PBEsol ΔSCF on r2SCAN+rVV10 geometries run on TiN(111), with a full layer of O in the places of the next N, and H on one O in three, S atom (in CH3O3S, which has no bond to the surface; bonded to 3 O and C; accepting an H bond from O) of reacted MeSO3H (split into CH3O3S (with no bond to the surface) and H (on O)), coverage 1.08 per nm² (remark: its lab check passed, but had no case like this; an idealized termination; other products may be lower; the hole is probably overscreened in this small cell) finished: S 2p3/2 core-electron binding energy (CEBE) from EF on a scale anchored to one measured line = 168.17 eV
hybrid DFT (HSE06) run on ordered Ga0.125Al0.875N in Cm, Cr at the Ga position, ordered alloy (remark: less sure for a partly filled d or f shell; a charge may not be stable; the host's gap may be too narrow; this method missed its lab check) finished: (+2/+1) CTL above the VBM = 0.05 eV, (+2/+1) CTL below the CBM = 5.18 eV, (-1/-2) CTL above the VBM = 5.04 eV, (-1/-2) CTL below the CBM = 0.19 eV
PBEsol ΔSCF on HSE06 geometries run on nitrided SiO2/Si(110), O atom (bonded to 2 Si at 1.62 to 1.66 Å with an angle of 145°; 3.4 Å from the defect's centre; 0.5 Å into the amorphous SiO2 from the interface) at a Si dangling bond (backed by three Si, a centre of the Pb family) (charge 0; spin moment 1 μB; 1.0 Å into the Si from the interface) in a stack (remark: atoms' shifts narrowly missed their lab check; one small model of the interface; the mean of any spin-split line) finished: O 1s binding energy shift with respect to the same atom without the defect = -0.01 eV
HISS run on InGaZnO4 in P2/m, vacancy of O, with its cations ordered, on the O site with 1 Ga + 3 In neighbours at a mean 2.15 Å, net spin 0 μB at charge +2 and 1 μB at charge +1, in a metastable form at charge +1 (remark: one charge is never the lowest (negative U); such barriers missed their lab check, and real ones can be far lower) finished: classical barrier for hole capture at charge state +1 (configuration-coordinate diagram) = 1.35 eV